Simulation summary

Crystal; System; Theory; Remark; Site-to-site variation (1σ) in the Ga 2p core-level shift across the 5 sites where the atom in question is Ga [eV]
low-density amorphous structure of InGaZnO4 at 4.75 grams per cubic centimetre; "metal with a share of the trapped electrons at an O vacancy holding one H (charge -1; with two electrons trapped on metals)"; LAK ΔSCF on r²SCAN geometries; "not checked against measurements; a learned potential made the glass; some sites may ionize in a larger cell; some sites aren't minima in HSE06; most sites are probably less stable than at charge +1"; 0.41